Calculated properties

| formula | space group | case | functional | result |
|---|---|---|---|---|
| AlGaIn2O6 | Cm, No. 8 | under +6.75% shear between [100] and [010] | optB88-vdW | strain energy per atom 8.104 meV atom⁻¹; τ 3.201 GPa |
| MoP | P-6m2 | +1% biaxial strain in the (0001) plane | SevenNet-0 (machine-learned potential) | strain energy per atom 1.877 meV atom⁻¹; mean in-plane stress σ∥ (positive = tensile) 2.086 GPa |
| Al3GaAsSb3 | Cm, No. 8 | (100) in-plane biaxial strain of +2% | LDA | strain energy per atom 8.439 meV atom⁻¹; mean in-plane stress σ∥ (positive = tensile) 2.409 GPa |
| Li2CdZnF6 | R3 | +0.8% uniaxial strain along [11-20] | WC | strain energy per atom 0.168 meV atom⁻¹; uniaxial stress (+ tensile, − compressive) 0.623 GPa |
| TaWCo6 | P4/mmm | -1.2% uniaxial strain along [110] | PET-OMat-S (machine-learned potential) | strain energy per atom 1.926 meV atom⁻¹; uniaxial stress (+ tensile, − compressive) -4.431 GPa |
| LuTaO4 | P2/c | +0.75% uniaxial strain along [100] | MACE-MPA-0 (machine-learned potential) | strain energy per atom 0.365 meV atom⁻¹; uniaxial stress (+ tensile, − compressive) 1.256 GPa |
| Zn2SiO4-II | - | (001) in-plane biaxial strain of -1% | rigid-ion Morse (force field) | strain energy per atom 0.664 meV atom⁻¹; mean in-plane stress σ∥ (positive = tensile) -0.908 GPa |
| Bi2Te3 | R-3m, No. 166 | (0001)-plane biaxial strain: +1%, cell clamped out of plane | GFN1-xTB (tight binding) | strain energy per atom 2.472 meV atom⁻¹; mean in-plane stress σ∥ (positive = tensile) 1.182 GPa |
| PtPdGeSi | Pm | +1.6% uniaxial strain along [100] | PET-OMat-S (machine-learned potential) | strain energy per atom 1.272 meV atom⁻¹; uniaxial stress (+ tensile, − compressive) 1.548 GPa |
| tetragonal LaOF | - | uniaxially strained by -2.4% along [110] | GGA-PBEsol | strain energy per atom 5.544 meV atom⁻¹; uniaxial stress (+ tensile, − compressive) -4.468 GPa |
| MoWTe4 | - | 2D form, +1.6% in-plane biaxial strain | r²SCAN | strain energy per atom 6.260 meV atom⁻¹; average in-plane stress (tensile positive) 1.661 N/m |
| MoWO6 | P4mm, No. 99 | (001) in-plane biaxial strain of -1.6% | GGA-PBEsol | strain energy per atom 9.706 meV atom⁻¹; mean in-plane stress σ∥ (positive = tensile) -6.639 GPa |